With r2SCAN+rVV10, we obtain for a neutral W vacancy defect (Vac_W) (next to 2 Se and 4 Te) in WMoSeTe3 in Pmm2 (24-atom cell) a mean radial shift ⟨Δr⟩ of the defect's first neighbours (negative if inward) of -0.047 angstrom and a largest displacement magnitude among host-lattice atoms of 0.133 angstrom.

Calculations on vanadium on the Al site in D0c Pt3Al (1 in 8) with r2SCAN meta-GGA yield a near-Fermi-level density of states (DOS, window half-width ≈ 0.4 eV) of 0.510 states/eV per atom.